DFT results

* an O vacancy with added F near the interface of amorphous SiO2 on amorphous InGaZnO4, 1.6 Å into the amorphous SiO2 from interface 1: HISS (remark: one site in one model; includes a wider rearrangement of the stack; not checked against measurements) binding energy of F relative to a free F atom (positive if bound), Fermi level at the VBM of amorphous InGaZnO4 2.66 eV, detachment energy of fluorine as a free atom when the Fermi level lies at midgap of amorphous InGaZnO4 4.44 eV, dissociation energy for release of a free F atom, EF = E_CBM of a-InGaZnO4 6.22 eV
* Al-doped polar orthorhombic ZrO2 (Pca2₁) with Al on 6.25% of cation sites and charge-compensating vacancies on 1.56% of O sites, (001) layer under equibiaxial strain of 0%, one Zr30Al2O63 special quasi-random cell, domain-wall-free switching through Pbcm with oxygen displaced across the cation layers: DFT (LDA) (remark: not checked against measurements) ferroelectric switching energy barrier 126.3 meV per formula unit, E_reversed − E_initial (dopants fixed in place) 15.1 meV per formula unit, c-axis spontaneous polarization, half the polarization change on switching 71.9 μC/cm²
* hexagonal palladium silicide (Pd2Si) in P-62m, Si randomly substituted for Pd, c = 5.8/100 per lattice site, or 9% relative to Pd sites only: DFT (PBEsol) (remark: many defects may have changed form on relaxing; a cell changed shape, which a film might not allow) typical Si–Si nearest-neighbor distance 2.74 Å, typical nearest-neighbor distance from Si to Pd 2.41 Å, typical Pd–Pd nearest-neighbor distance 2.79 Å
* H at the Σ3 (112)[1-10] symmetric tilt grain boundary in fcc Cu, interstitial, 3.19 solute atoms per nm²: LAK + Landauer transport (remark: the same calculation in r2SCAN missed its lab check on pure metals' clean boundaries; may not be converged) change in specific resistance relative to the clean grain boundary 0.088 fΩ m², ASR (area-specific resistance) 0.197 fΩ m², average electron reflection coefficient 18.2 %, G/A (Landauer) 0.9207 ×10¹⁵ S/m²
* Mn-doped polar orthorhombic ZrO2 (Pca2₁) with Mn on 3.12% of cation sites and charge-compensating vacancies on 1.56% of O sites, unstressed, one Zr31MnO63 SQS, uniform polarization inversion, SA-type oxygen displacement across the cation planes, Pbcm structure on the path: r2SCAN+rVV10 volume per cation site (TS) 33.15 Å3, calculated E_gap (at the transition state) 2.08 eV
* reaction AsOI2⁺(g, rearranged) → AsOI⁺(g) + I(g): ωB97M-V//ωB97X-D3(BJ) (remark: not checked against measurements) D(0 K) 1.58 eV
* gas-phase ion-pair formation e⁻ + Ru(MeCp)(NH2) → Ru(NH2)⁺ + MeCp⁻ + e⁻: PBE0-D3(BJ)//ωB97X-D3(BJ) (remark: not checked against measurements) thermochemical threshold Eth(0 K) 10.03 eV
* 4H-silicon carbide, Si self-interstitial (Si_{i}), 4H polytype, charge +2, atom: Si with 4 C at 1.82 to 2.00 Å and 1 Si at 2.36 Å, bonded to the defect's own Si: r2SCAN ΔSCF (remark: such values missed their lab check; the frozen core may make Si's shifts 10 to 20% too large) Si 2p XPS chemical shift vs. the equivalent site in the defect-free crystal 1.51 eV, Si 2p core-level binding energy shift relative to the average over Si sites in the perfect crystal 1.49 eV, Si 2p BE shift due to initial-state effects, relative to the same lattice site in the pristine bulk 1.59 eV, final-state contribution to the Si 2p core-level shift relative to the same site in the perfect crystal -0.08 eV
* CsCl-type LaZn, crystal structure from r2SCAN: DFT (r2SCAN) (remark: the lattice has imaginary phonons at 295 K in one or more functionals) vF (Fermi-surface average) 5.57 ×10⁵ m/s
* monoclinic hafnia, Nb-vacancy pair (NbHf–VO), 4-fold Hf-coordinated O site, mean distance 2.20 Å, total magnetic moment 1 μB for q = -2 and 2 μB for q = -3, metastable configuration for q = -3: DFT (r2SCAN) (remark: one charge would lose its carrier to a band) configuration coordinate displacement ΔQ for the -2/-3 transition 2.38 amu^½ Å, largest atomic displacement between the -2 and -3 charge states 0.17 Å
* H-adsorbed RuAl(110) (θ = 12.0 H/nm², initially adsorbate-free surface), removal of one surface atom as RuH(g), 1.00 nm² slab cell: r2SCAN+rVV10 (remark: not checked against measurements; an upper bound; r2SCAN+rVV10's magnetism here may be an artefact) ΔE_removal at the most favorable site found, with any ligands drawn from the surface 7.23 eV
* Si0.5Ge0.5(100)-(2×1), with one H on each dimer atom, etch step (*GeH)(*Si)2SiH + HF(g) → (*GeH)(*Si)SiHF + *SiH (HF breaking the Si-Si back bond), at the Si that starts bonded to H at 1.49, Si at 2.35, Si at 2.36 and Ge at 2.46 Å, whose 2.36 Å bond breaks, 1.22 nm² cell: r2SCAN+rVV10 (remark: one random arrangement of the alloy) Si-F distance at the transition state (a bond that the reaction forms) 2.02 Å, Si-H distance at the transition state (a bond that the reaction forms) 1.70 Å, fluorine–hydrogen separation in the transition state for the bond that breaks 1.32 Å, TS bond distance of the Si–Si bond cleaved in the reaction 2.67 Å, transition-state imaginary frequency ν‡ (lower limit) 861 cm-1